gaseous Co(acac)2, name: bis(acetylacetonato)cobalt | G0W0@ωB97X-D3(BJ)//ωB97X-D3(BJ) (remark: not checked against measurements) | binding energy of occupied level 13, counted from the highest, with levels of like energy grouped 12.0 eV | binding energy of occupied level 14, counted from the highest, with levels of like energy grouped 12.2 eV | binding energy of occupied level 15, counted from the highest, with levels of like energy grouped 12.2 eV | binding energy of occupied level 16, counted from the highest, with levels of like energy grouped 12.6 eV | binding energy of occupied level 17, counted from the highest, with levels of like energy grouped 13.0 eV | binding energy of occupied level 18, counted from the highest, with levels of like energy grouped 13.0 eV
gaseous c-C4H8, name: cyclobutane | G0W0@ωB97X-D3(BJ)//ωB97X-D3(BJ) | binding energy of occupied level 1, counted from the highest, with levels of like energy grouped 11.2 eV | binding energy of occupied level 2, counted from the highest, with levels of like energy grouped 11.8 eV | binding energy of occupied level 3, counted from the highest, with levels of like energy grouped 12.5 eV | binding energy of occupied level 4, counted from the highest, with levels of like energy grouped 13.8 eV | binding energy of occupied level 5, counted from the highest, with levels of like energy grouped 16.3 eV | binding energy of occupied level 6, counted from the highest, with levels of like energy grouped 16.5 eV
N2 on CH2CHCH2-precovered Ir(111) (2.9 CH2CHCH2/nm²), supercell area of 1.03 nm² | rev-vdW-DF2 (remark: this method missed its lab check on clean surfaces) | binding energy to the surface (negative if bound) -0.53 eV | coverage-induced change in adsorption energy from the clean surface (positive if weaker) 0.10 eV
Si3H8* → SiH3SiH2* + SiH3* on F-precovered, Si-terminated TaSi2(10-12) (15.7 F/nm²), supercell area of 1.53 nm² | harmonic transition-state theory on r2SCAN+rVV10//rev-vdW-DF2 (remark: the same calculation in rev-vdW-DF2 missed its lab check on clean surfaces' barriers; the surface itself rearranges; the layer rearranges into a lower form than its reference; an adsorbed state may be short-lived; it may split as it lands; the layer has a lower arrangement that the search missed; counts from the reactant's rearranged layer; the search may have missed a lower arrangement of the layer; may include a further rebuilding of the surface; no saddle, and the path may rise further) | log10 of the forward rate constant in s⁻¹ at 200 °C -16.2 | log10 of the forward rate constant in s⁻¹ at 300 °C -10.8 | log10 of the forward rate constant in s⁻¹ at 400 °C -7.0
reaction SiH3Cl* → SiH3* + Cl* on Si-terminated IrSi(011) (axes b < a < c) precovered with 5.1 F per nm², supercell area of 1.57 nm² | RPBE//rev-vdW-DF2 (remark: not checked against measurements; it may split as it lands) | reaction energy at infinite separation of the adsorbed species -0.38 eV
a 4-atom Pd cluster on bare Si(100), with buckled dimers (p(2×2)), lowest form found, unreacted with the surface | r2SCAN+rVV10 (remark: this method missed its lab check; rests on an intact structure that is metastable against reacting with the surface; this method wrongly makes the bulk metal magnetic; the flat form isn't level) | ΔE per atom relative to bulk metal -0.14 eV
α-alumina, Ca-on-Al substitution next to an O vacancy defect, charge -1, atom: Ca with 5 O at 2.10 to 2.43 Å, part of the defect | r²SCAN (remark: the vacancy's electrons may be shared out unevenly) | ground-state q_Bader(Ca) 1.43 e
BCl3 adsorbed on graphite(0001), coverage 0.77 per nm², intact | r2SCAN+rVV10 | surface preparation energy (distortion to the adsorption geometry) 0.00 eV | deformation energy of the adsorbate 0.00 eV | adsorbate-slab interaction energy, excluding deformation energies -0.42 eV | dispersion component of the adsorption energy from the nonlocal correlation functional -0.29 eV | zero-point vibrational energy difference upon adsorption 0.01 eV | top harmonic vibrational wavenumber of the adsorbate 943 cm-1
hydroxylated monoclinic ZrO2 (-111) facet with 4.5 μ-OH groups per nm², C atom (bonded to N and 2 C; C-N 1.37 Å, C-C 1.40 to 1.41 Å) of intact adsorbed benzotriazole, adsorbate coverage of 0.75 per nm² | PBEsol ΔSCF on r2SCAN+rVV10 geometries (remark: its lab check passed, but had no case like this; at best metastable, as a reacted form is lower; a bond of the surface opens) | EB(C 1s) (adsorbate-free surface E_vac = 0, calibrated to one experimental line) 290.62 eV
ordered Mg0.125Zn0.875Se (F-43m), H-on-Se substitution, ordered alloy, 16e site, first shell of 3 Zn and 1 Mg atoms, mean neighbour distance 2.47 Å | DD-RSH-CAM | nearest-neighbour H–Zn distance, charge state +1 1.75 Å | H off-site displacement, q = +1 0.68 Å | nearest-neighbour H–Zn distance, charge state -1 1.63 Å | H off-site displacement, q = -1 1.31 Å
near-interface V_C at SiO2/4H-SiC(1-100), distance to interface 1: 2.0 Å, within 4H-SiC, site coordination: 4 Si | r²SCAN (remark: one site in one model; the defect moves or rebonds away from this site; includes a wider rearrangement of the stack; the same calculation in HSE06 missed its lab check) | effective correlation energy U_eff at charge state +1 0.61 eV
α-cristobalite SiO2(101) with 4.9 Q³ silanols/nm², Hf atom (in C2H3Cl2HfO2; bonded to 2 O and 2 Cl, and to 2 O of the surface) of the adsorbed product of the step O-HfCl3* + AcOH → O-HfCl2(OAc)* + HCl (earlier: HfCl4 binds at O-H and loses Cl as HCl), adsorbate coverage of 0.61 per nm² | r2SCAN ΔSCF on r2SCAN+rVV10 geometries (remark: its lab check passed, but had no case like this; its calibration, in a metal, may not carry over; the product may have lower forms; less sure for a transition metal in a compound) | EB(Hf 4f7/2) (adsorbate-free surface E_vac = 0, calibrated to one experimental line) 23.25 eV